B1 PbTe
functional: r2SCAN with spin-orbit coupling
valence-band-edge spin splitting calculated with r²SCAN: 0.000 meV
valence-band-edge Rashba constant calculated with r²SCAN: 0.00 eV Å
r2SCAN spin splitting at the conduction band minimum: 0.000 meV
Rashba parameter at the conduction band minimum (r2SCAN): 0.00 eV Å
valence-band-edge valley splitting calculated with r²SCAN: 0.000 meV

Tl2AgAlF6 (Fm-3m)
functional: r2SCAN with spin-orbit coupling
valence-band-edge spin splitting calculated with r²SCAN: 0.000 meV
valence-band-edge Rashba constant calculated with r²SCAN: 0.00 eV Å
r2SCAN spin splitting at the conduction band minimum: 0.000 meV
Rashba parameter at the conduction band minimum (r2SCAN): 0.00 eV Å
valence-band-edge valley splitting calculated with r²SCAN: 0.000 meV

Br2 H1 Lu1 (R3m)
functional: r2SCAN with spin-orbit coupling
valence-band-edge spin splitting calculated with r²SCAN: 0.000 meV
valence-band-edge Rashba constant calculated with r²SCAN: 0.00 eV Å
r2SCAN spin splitting at the conduction band minimum: 32 meV
valence-band-edge valley splitting calculated with r²SCAN: 0.000 meV

2H-MoTe2 (P63/mmc)
functional: r2SCAN with spin-orbit coupling
valence-band-edge spin splitting calculated with r²SCAN: 0.000 meV
valence-band-edge Rashba constant calculated with r²SCAN: 0.00 eV Å
r2SCAN spin splitting at the conduction band minimum: 0.000 meV
Rashba parameter at the conduction band minimum (r2SCAN): 0.00 eV Å
valence-band-edge valley splitting calculated with r²SCAN: 0.000 meV

O1 S2 Sb2 (Pccn)
functional: r2SCAN with spin-orbit coupling
valence-band-edge spin splitting calculated with r²SCAN: 0.000 meV
valence-band-edge Rashba constant calculated with r²SCAN: 0.00 eV Å
r2SCAN spin splitting at the conduction band minimum: 0.000 meV
Rashba parameter at the conduction band minimum (r2SCAN): 0.00 eV Å
valence-band-edge valley splitting calculated with r²SCAN: 0.000 meV

Al1 Be2 Cu1 Se4 (Pc)
functional: r2SCAN with spin-orbit coupling
valence-band-edge spin splitting calculated with r²SCAN: 0.000 meV
valence-band-edge Rashba constant calculated with r²SCAN: 0.02 eV Å
r2SCAN spin splitting at the conduction band minimum: 0.000 meV
Rashba parameter at the conduction band minimum (r2SCAN): 0.03 eV Å
valence-band-edge valley splitting calculated with r²SCAN: 0.000 meV

As3 La1 Mg3 (R3m)
functional: r2SCAN with spin-orbit coupling
valence-band-edge spin splitting calculated with r²SCAN: 0.000 meV
valence-band-edge Rashba constant calculated with r²SCAN: 0.00 eV Å
r2SCAN spin splitting at the conduction band minimum: 0.000 meV
Rashba parameter at the conduction band minimum (r2SCAN): 0.05 eV Å
valence-band-edge valley splitting calculated with r²SCAN: 0.000 meV

Ca2 I6 Th1 (P3m1)
functional: r2SCAN with spin-orbit coupling
valence-band-edge spin splitting calculated with r²SCAN: 32 meV
r2SCAN spin splitting at the conduction band minimum: 0.000 meV
Rashba parameter at the conduction band minimum (r2SCAN): 0.00 eV Å
valence-band-edge valley splitting calculated with r²SCAN: 32 meV

Bi1 K1 P2 S6 (P21)
functional: r2SCAN with spin-orbit coupling
valence-band-edge spin splitting calculated with r²SCAN: 3 meV
valence-band-edge Rashba constant calculated with r²SCAN: 0.08 eV Å
uniaxial share of the spin texture around the valence band maximum, calculated with r2SCAN: 94 %
overall uniaxial spin fraction at the valence band maximum in r²SCAN: 94 %
r2SCAN spin splitting at the conduction band minimum: 133 meV

Bi1 I1 O4 (P21)
functional: r2SCAN with spin-orbit coupling
valence-band-edge spin splitting calculated with r²SCAN: 0.000 meV
r2SCAN spin splitting at the conduction band minimum: 93 meV
Rashba parameter at the conduction band minimum (r2SCAN): 0.47 eV Å
proportion of conduction band edge spin polarization along one axis, r2SCAN meta-GGA: 75 %
r²SCAN-calculated overall uniaxial share of spin polarisation at the conduction band edge: 69 %

I6 Pb2 Pt1 (P21/c)
functional: r2SCAN with spin-orbit coupling
valence-band-edge spin splitting calculated with r²SCAN: 0.000 meV
valence-band-edge Rashba constant calculated with r²SCAN: 0.00 eV Å
r2SCAN spin splitting at the conduction band minimum: 0.000 meV
Rashba parameter at the conduction band minimum (r2SCAN): 0.00 eV Å
valence-band-edge valley splitting calculated with r²SCAN: 0.000 meV

Ba1 O1 Te1 Zn1 (P63mc)
functional: r2SCAN with spin-orbit coupling
valence-band-edge spin splitting calculated with r²SCAN: 0.000 meV
valence-band-edge Rashba constant calculated with r²SCAN: 0.00 eV Å
r2SCAN spin splitting at the conduction band minimum: 6 meV
Rashba parameter at the conduction band minimum (r2SCAN): 0.36 eV Å
proportion of conduction band edge spin polarization along one axis, r2SCAN meta-GGA: 50 %

Ba2SrAg3P3 (P-62m)
functional: r2SCAN with spin-orbit coupling
valence-band-edge spin splitting calculated with r²SCAN: 0.000 meV
valence-band-edge Rashba constant calculated with r²SCAN: 0.00 eV Å
r2SCAN spin splitting at the conduction band minimum: 10 meV
Rashba parameter at the conduction band minimum (r2SCAN): 0.15 eV Å
proportion of conduction band edge spin polarization along one axis, r2SCAN meta-GGA: 66 %

Ca2 H7 La1 (P3m1)
functional: r2SCAN with spin-orbit coupling
valence-band-edge spin splitting calculated with r²SCAN: 0.000 meV
valence-band-edge Rashba constant calculated with r²SCAN: 0.01 eV Å
r2SCAN spin splitting at the conduction band minimum: 56 meV
valence-band-edge valley splitting calculated with r²SCAN: 0.000 meV

Cs2PtAs2 (Cmcm)
functional: r2SCAN with spin-orbit coupling
valence-band-edge spin splitting calculated with r²SCAN: 0.000 meV
valence-band-edge Rashba constant calculated with r²SCAN: 0.00 eV Å
r2SCAN spin splitting at the conduction band minimum: 0.000 meV
Rashba parameter at the conduction band minimum (r2SCAN): 0.00 eV Å
valence-band-edge valley splitting calculated with r²SCAN: 0.000 meV

Ca2 Pb1 (Fm-3m)
functional: r2SCAN with spin-orbit coupling
valence-band-edge spin splitting calculated with r²SCAN: 0.000 meV
valence-band-edge Rashba constant calculated with r²SCAN: 0.00 eV Å
r2SCAN spin splitting at the conduction band minimum: 0.000 meV
Rashba parameter at the conduction band minimum (r2SCAN): 0.00 eV Å
valence-band-edge valley splitting calculated with r²SCAN: 0.000 meV

Mg1 Pb1 Sn1 Sr3 (Pmc21)
functional: r2SCAN with spin-orbit coupling
valence-band-edge spin splitting calculated with r²SCAN: 70 meV
valence-band-edge Rashba constant calculated with r²SCAN: 1.78 eV Å
uniaxial share of the spin texture around the valence band maximum, calculated with r2SCAN: 89 %
r2SCAN spin splitting at the conduction band minimum: 87 meV
Rashba parameter at the conduction band minimum (r2SCAN): 2.47 eV Å

orthorhombic CsPbBr3
functional: r2SCAN with spin-orbit coupling
valence-band-edge spin splitting calculated with r²SCAN: 0.000 meV
valence-band-edge Rashba constant calculated with r²SCAN: 0.00 eV Å
r2SCAN spin splitting at the conduction band minimum: 0.000 meV
Rashba parameter at the conduction band minimum (r2SCAN): 0.00 eV Å
valence-band-edge valley splitting calculated with r²SCAN: 0.000 meV

BaSrAg2As2 (P-3m1)
functional: r2SCAN with spin-orbit coupling
valence-band-edge spin splitting calculated with r²SCAN: 0.000 meV
valence-band-edge Rashba constant calculated with r²SCAN: 0.00 eV Å
r2SCAN spin splitting at the conduction band minimum: 0.000 meV
Rashba parameter at the conduction band minimum (r2SCAN): 0.00 eV Å
valence-band-edge valley splitting calculated with r²SCAN: 0.000 meV

ordered Mg0.8Cd0.2Te (R3m)
functional: r2SCAN with spin-orbit coupling
valence-band-edge spin splitting calculated with r²SCAN: 0.000 meV
valence-band-edge Rashba constant calculated with r²SCAN: 0.00 eV Å
r2SCAN spin splitting at the conduction band minimum: 2 meV
Rashba parameter at the conduction band minimum (r2SCAN): 0.26 eV Å
proportion of conduction band edge spin polarization along one axis, r2SCAN meta-GGA: 50 %

Ac1 Bi1 O6 Ra2 (Fm-3m)
functional: r2SCAN with spin-orbit coupling
valence-band-edge spin splitting calculated with r²SCAN: 0.000 meV
valence-band-edge Rashba constant calculated with r²SCAN: 0.00 eV Å
r2SCAN spin splitting at the conduction band minimum: 0.000 meV
Rashba parameter at the conduction band minimum (r2SCAN): 0.00 eV Å
valence-band-edge valley splitting calculated with r²SCAN: 0.000 meV

vacancy-ordered double perovskite Cs2PdBr6 (Fm-3m)
functional: r2SCAN with spin-orbit coupling
valence-band-edge spin splitting calculated with r²SCAN: 0.000 meV
valence-band-edge Rashba constant calculated with r²SCAN: 0.00 eV Å
r2SCAN spin splitting at the conduction band minimum: 0.000 meV
Rashba parameter at the conduction band minimum (r2SCAN): 0.00 eV Å
valence-band-edge valley splitting calculated with r²SCAN: 0.000 meV

LiCaSb (P63/mmc)
functional: r2SCAN with spin-orbit coupling
valence-band-edge spin splitting calculated with r²SCAN: 0.000 meV
valence-band-edge Rashba constant calculated with r²SCAN: 0.00 eV Å
r2SCAN spin splitting at the conduction band minimum: 0.000 meV
Rashba parameter at the conduction band minimum (r2SCAN): 0.00 eV Å
valence-band-edge valley splitting calculated with r²SCAN: 0.000 meV

Tl2AgGaF6 (Fm-3m)
functional: r2SCAN with spin-orbit coupling
valence-band-edge spin splitting calculated with r²SCAN: 0.000 meV
valence-band-edge Rashba constant calculated with r²SCAN: 0.00 eV Å
r2SCAN spin splitting at the conduction band minimum: 0.000 meV
Rashba parameter at the conduction band minimum (r2SCAN): 0.00 eV Å
valence-band-edge valley splitting calculated with r²SCAN: 0.000 meV